First-principles data

- ZrSiC2 [R3m, No. 160]: AM05 reciprocal of the direction-averaged inverse hole effective mass 0.787 mₑ
- ordered Sc0.5In0.5N [P3m1, No. 156]: WC (remark: doubtful) reciprocal of the direction-averaged inverse hole effective mass 0.514 mₑ
- LaMnBiO [P4/nmm, No. 129], at 4 GPa: DFT-PBEsol (remark: doubtful: the gap is so narrow that the bands may be inverted) reciprocal of the direction-averaged inverse hole effective mass 0.438 mₑ
- Mg2ZnO3 [P-3m1], +3% uniaxial strain along [0001]: DFT-PBE reciprocal of the direction-averaged inverse hole effective mass 1.062 mₑ, strain-induced change in total energy 7.518 meV per atom, σ_uniaxial (tensile > 0) 8.500 GPa
- ordered GaP0.8As0.2 [Cm, No. 8]: SCAN reciprocal of the direction-averaged inverse hole effective mass 0.203 mₑ
- LiGeNbO5 [Pnma, No. 62]: DFT-PBE (remark: doubtful) reciprocal of the direction-averaged inverse hole effective mass 2.529 mₑ
- ordered GaSe0.5S0.5 [P-6m2, No. 187], +1% strain applied along the [1-100] axis: PBE+D3(BJ) reciprocal of the direction-averaged inverse hole effective mass 0.284 mₑ, strain-induced change in total energy 0.572 meV per atom, σ_uniaxial (tensile > 0) 0.908 GPa
- ordered WS1.75Se0.25 [Pm, No. 6]: rev-vdW-DF2 reciprocal of the direction-averaged inverse hole effective mass 0.646 mₑ
- MgCdCu4Si2Se8 [Pm], +2% biaxial strain in the (001) plane: DFT-PBEsol (remark: doubtful) reciprocal of the direction-averaged inverse hole effective mass 0.256 mₑ
- BiSbS3 [Pmc2_1, No. 26]: DFT-PBE (remark: doubtful) reciprocal of the direction-averaged inverse hole effective mass 0.647 mₑ
- ordered MoS1.5Se0.5, 2D sheet, isotropic in-plane strain of +2%: GLLB-SC reciprocal of the direction-averaged inverse hole effective mass 2.176 mₑ
- HfZrO4 [P21/m], +1.6% biaxial strain in the (001) plane: DFT-PBEsol (remark: doubtful) reciprocal of the direction-averaged inverse hole effective mass 1.206 mₑ
- hexagonal BaCl2, uniaxial [11-20] strain of -1.5%, laterally clamped: DFT (LDA) reciprocal of the direction-averaged inverse hole effective mass 1.062 mₑ
- ordered Hf0.75Zr0.25O2 [Amm2, No. 38], uniaxial [010] strain of -2.4%, laterally clamped: DFT-PBEsol (remark: doubtful) reciprocal of the direction-averaged inverse hole effective mass 1.159 mₑ
- BaAl2B2O7 [R32, No. 155], -3% (0001) biaxial strain: DFT-PBEsol (remark: doubtful) reciprocal of the direction-averaged inverse hole effective mass 5.450 mₑ
- Mg2TiSiO6 [R3, No. 146], -3% strain applied along the [1-100] axis: DFT (LDA) reciprocal of the direction-averaged inverse hole effective mass 1.514 mₑ
- ZrSn3S8 [R-3m, No. 166]: DFT-PBE reciprocal of the direction-averaged inverse hole effective mass 0.889 mₑ
- Na3AuI4 [R-3m, No. 166]: r2SCAN+D3(BJ)-ATM reciprocal of the direction-averaged inverse hole effective mass 0.970 mₑ
- AuBr [I4_1/amd, No. 141], at 6 GPa: DFT-r2SCAN reciprocal of the direction-averaged inverse hole effective mass 0.299 mₑ
- SnGeSi2O8 [C2, No. 5], (001) plane strained biaxially by +3.6%, remaining dimensions unchanged: DFT-PBEsol reciprocal of the direction-averaged inverse hole effective mass 3.572 mₑ, strain-induced change in total energy 3.081 meV per atom, mean biaxial stress (tension positive) 1.212 GPa
- γ-Mg2GeO4: DFT-PBE reciprocal of the direction-averaged inverse hole effective mass 0.949 mₑ
- TiSiO4 [P2, No. 3]: DFT-PBEsol (remark: doubtful) reciprocal of the direction-averaged inverse hole effective mass 2.022 mₑ
- Pb2GaNbO6 [P4/mmm, No. 123], -0.5% (100) biaxial strain: DFT-PBE reciprocal of the direction-averaged inverse hole effective mass 0.468 mₑ
- NaLiTaNbO6 [R3, No. 146]: PW91 reciprocal of the direction-averaged inverse hole effective mass 2.342 mₑ
- zincblende CdSe, (001) plane strained biaxially by +2%, remaining dimensions unchanged: r2SCAN+rVV10 reciprocal of the direction-averaged inverse hole effective mass 0.212 mₑ, strain-induced change in total energy 7.473 meV per atom, mean biaxial stress (tension positive) 2.080 GPa; vs measured: unstrained CdSe (P63mc): hole mass 0.6 m_e
- quartz-type BeF2 [P3_121, No. 152], +1.5% [11-20]/[0001] shear strain: DFT-PBE (remark: doubtful) reciprocal of the direction-averaged inverse hole effective mass 6.771 mₑ
- AgLiS [Pnma]: DFT-PBEsol reciprocal of the direction-averaged inverse hole effective mass 1.188 mₑ
- Ga2AlP2As [P3m1, No. 156]: optB88-vdW reciprocal of the direction-averaged inverse hole effective mass 0.225 mₑ
- Al3As2Sb [Imm2, No. 44]: DFT-PBE (remark: doubtful) reciprocal of the direction-averaged inverse hole effective mass 0.205 mₑ
- In2Ga2SSe3 [P3m1, No. 156], -3% (0001) biaxial strain: vdW-DF reciprocal of the direction-averaged inverse hole effective mass 0.434 mₑ
- PbCd6S7 [R3m, No. 160]: DFT (LDA) (remark: doubtful) reciprocal of the direction-averaged inverse hole effective mass 1.201 mₑ
- ordered Sn0.5Ge0.5O2 [Pmn2_1, No. 31], -1% (010) biaxial strain: vdW-DF-cx reciprocal of the direction-averaged inverse hole effective mass 1.848 mₑ, strain-induced change in total energy 1.070 meV per atom, mean biaxial stress (tension positive) -1.937 GPa